Simulation summary

HSE06 gives a vanadium-for-zirconium substitution (8-fold site) in Zr$_5$Ga$_3$ in #193 (substituted fraction x = 1/20) a substitution energy of 0.5 eV.

MACE-MPA-0+D3(BJ) (machine-learned potential) predicts that Si substituting for Sn (7-fold site) in Ru3Sn7 in Im-3m (1 in 28) has a substitution energy of 0.2 eV.